Calculated properties

DFT-HSE06 gives positive charge carriers (holes) in NdRbSe2 (R-3m) a maximum power factor per unit relaxation time (PF/τ) at 300 K of 10 ×10¹⁰ W/(m K² s), a maximum power factor per unit relaxation time (PF/τ) at 600 K of 23 ×10¹⁰ W/(m K² s) and a maximum power factor per unit relaxation time (PF/τ) at 900 K of 43 ×10¹⁰ W/(m K² s). r2SCAN+rVV10 predicts that KSSbSe (P-1) has a potassium phonon band centre of 117 cm-1, an antimony phonon band centre of 109 cm-1, a selenium phonon band centre of 120 cm-1 and a sulfur phonon band centre of 208 cm-1. DFT-r2SCAN gives CaSc2O4 (calcium scandate) (Pnma) an ω_max of 716 cm-1, a maximum ωLO(Γ) of 716 cm-1, an average phonon frequency ⟨ω⟩ of 349 cm-1, a Debye temperature ΘD based on the mean phonon frequency ⟨ω⟩ of 669 K, a largest phonon band gap of 0 cm-1 and a zero-point energy of 64.9 meV atom⁻¹. DFT-r2SCAN predicts that SrZnO2 (strontium zinc oxide) (P3121) has a Fröhlich polaron constant α of conduction electrons of 2.41, a polaronic binding energy of a conduction electron of 106 meV, an electron effective mass including polaronic renormalisation of 0.61 m_0, a hole Fröhlich coupling constant of 7.76 and an average energy of the polar longitudinal-optic modes of 43 meV. DFT-r2SCAN gives CTAS (CTAS) (remark: without LO-TO splitting) a highest Γ-point phonon frequency of 1000 cm-1. DFT-r2SCAN predicts that Ca5Ge6Pd6 (Im-3m) has a plasma energy ħω_p of 3.9 eV, an rms Fermi velocity √⟨v_F²⟩ of 0.64 ×10⁶ m/s, a ħω_ln of 15 meV, an α²F(ω)/ω-weighted RMS phonon energy of 17 meV, an electron-phonon coupling constant λ times mean square phonon energy of 74 meV² and an energy below which phonons contribute 50% of the EPC constant λ of 15 meV. DFT-r2SCAN predicts that NdTm3S6 (P21/m) has a hole Fröhlich coupling constant of 1.6 and a Frohlich parameter (electron) of 1.5. r2SCAN+U+rVV10 predicts that lepidocrocite (iron oxyhydroxide) (Cmc21) has a Psp of 21.9 μC/cm², a switching energy barrier ΔE (upper limit) of 30.0 meV atom⁻¹, a polar double-well depth (upper bound) of 30.0 meV atom⁻¹, an intrinsic coercive field Ec (upper bound) of 36.9 MV/cm and a total-energy difference E(nonpolar reference) − E(polar) of 30.0 meV atom⁻¹. DFT-r2SCAN predicts that double perovskite MgO6Pb2Te (Fm-3m) has a computed energy band gap of 3.36 eV. PBEsol + spin-orbit coupling predicts that CuPt7 (Fm-3m) has a plasma energy ħω_p of 6.2 eV, an rms Fermi velocity √⟨v_F²⟩ of 0.42 ×10⁶ m/s, a spin-summed density of states at the Fermi energy of 1.23 per eV per atom, an electron-phonon coupling strength of 0.39, a transport EPC parameter of 0.39 and a phonon energy ħω where cumulative λtr(ω) reaches λtr/2 of 13 meV. r2SCAN + spin-orbit coupling predicts that positive charge carriers (holes) in SnSr2Te3 (Immm) (remark: The undoped crystal's own electrons and holes change the coefficient by 10 μV/K or more up to 10¹⁸ per cm³ at 900 K, and the second set's often at heavier doping and lower temperature too. Those values hang on the gap, and on giving electrons and holes the same relaxation time. r2SCAN usually makes a gap too narrow. HSE06 gives these bands a gap of 1.56 eV) has a 900 K Seebeck coefficient when doped to 1e+18 carriers per cubic centimeter of 687 μV/K, a 900 K Seebeck coefficient when doped to 1e+19 carriers per cubic centimeter of 504 μV/K, a 900 K Seebeck coefficient when doped to 1e+20 carriers per cubic centimeter of 305 μV/K and a 900 K Seebeck coefficient when doped to 1e+21 carriers per cubic centimeter of 101 μV/K. r2SCAN+U and HSE06 predicts that double perovskite Dy2MnNiO6 has a highest polar LO phonon frequency of 697 cm-1.